When Fr₂CeAgBr₆ (space group Fm3̄m) is calculated with r2SCAN+U, the calculated energy band gap is 2.1 eV. We ran r2SCAN on ScHf₂AuN (space group P4/mmm) and found that its calculated energy band gap is 0.0 eV. We ran HSE06 on MnAlCm₃S₇ (space group P6₃) and found that its calculated energy band gap is 2.9 eV. When Ba₄MnPu₃O₁₂ (space group Fmm2) is calculated with HSE06, the calculated energy band gap is 2.5 eV. We ran r2SCAN on Cu₄Ga₃ (space group R3̄) and found that its calculated energy band gap is 0.0 eV. We ran HSE06 on RbCdFe2Br8 (space group C2/m) and found that its calculated energy band gap is 0.7 eV. When TiGeO₃ (space group I4/m) is calculated with HSE06, the calculated energy band gap is 2.7 eV. We ran HSE06 on NaAcP₂S₆ (space group P1̄) and found that its calculated energy band gap is 3.9 eV. When Cu3PO4 (space group I-42m) is calculated with HSE06, the calculated energy band gap is 1.3 eV. We ran r2SCAN+U+rVV10 on Tl₅FeCl₈ (space group F4̄3m) and found that its calculated energy band gap is 1.7 eV. When AcPuN₂I (space group P2₁/m) is calculated with r2SCAN+rVV10, the calculated energy band gap is 0.7 eV. We ran r2SCAN+rVV10 on CdZn₄Te₄Se (space group Imm2) and found that its calculated energy band gap is 1.6 eV. When Sr3Cr2HfO9 (space group C2) is calculated with HSE06, the calculated energy band gap is 2.4 eV. When IrH₂Br₆ (space group C2/c) is calculated with HSE06, the calculated energy band gap is 1.0 eV. We ran HSE06 on MnCr₄Te₈ (space group R3̄m) and found that its calculated energy band gap is 0.0 eV. We ran HSE06 on Zr₂GeSiS₂ (space group P4̄m2) and found that its calculated energy band gap is 0.0 eV.